Computed values

## ZnAg2Sr (R3m, rhombohedral), neutral interstitial H, supercell size: 32 atoms
LDA results
density of states N(E) averaged over approximately E_F ± 0.4 eV: 0.420 states/eV per atom

## Co2ZrP2 (100) surface (I4/mmm, tetragonal), d_slab = 7.3 Å
LDA results
net spin moment: 0.00 μB/atom

## Pt2B (Fddd, orthorhombic), neutral Pt vacancy, B-rich case, periodic cell with 24 atoms
r²SCAN results
ΔE_f: 1.18 eV

## TiMnFe4 (F-43m), neutral Ti vacancy, 24-atom cell
PBEsol results
remark: doubtful
density of states N(E) averaged over approximately E_F ± 0.4 eV: 1.180 states/eV per atom
DOS spin polarization near E_F: 20.08 %
net spin magnetization integrated over the cell: 37.44 μ_B
maximum local spin moment: 3.206 μ_B

## Tl2SrO2 (R-3m, rhombohedral)
r2SCAN+D3(BJ) results
bulk modulus K: 39 GPa

## CsRbK2Pt2Te4 (C2)
HSE06 results
mean atomic volume: 35.4 Å³ per atom

## BiSr4P2 (I-42d, tetragonal), Pb-for-Bi substitution, 1-in-4 replacement
PBEsol results
density of states N(E) averaged over approximately E_F ± 0.4 eV: 0.614 states/eV per atom

## Al2CoIr2HfTi2 (P-4m2, tetragonal)
HSE06 results
density of states N(E) averaged over approximately E_F ± 0.4 eV: 0.355 states/eV per atom

## SrRh2As2 (P21/c)
MACE-MPA-0 (machine-learned potential) results
mean atomic volume: 20.6 Å³ per atom

## Ta2WSnS8 (P1), Se substituting for S (site 4 of 8), 1 in 16
r2SCAN+rVV10 results
density of states N(E) averaged over approximately E_F ± 0.4 eV: 0.328 states/eV per atom

## Ga2SbS4 (I4/m, tetragonal), Ge-for-Sb substitution, 1-in-4 replacement
PET-OMat-S (machine-learned potential) results
substitutional energy: 0.17 eV

## GaCoRuTa (110) surface (F-43m, cubic), d_slab = 4.3 Å
HISS results
remark: doubtful
E_vac − E_F: 4.33 eV